Calculated properties

Q: What does HSE03 give for PdAuBi6 [R-3]?
A: The average DOS within approximately ±0.4 eV of the Fermi level is 0.448 states/eV per atom.

Q: What does DFT-r2SCAN give for L12 Mn3Sb?
A: The net spin moment is 2.8 μB per atom.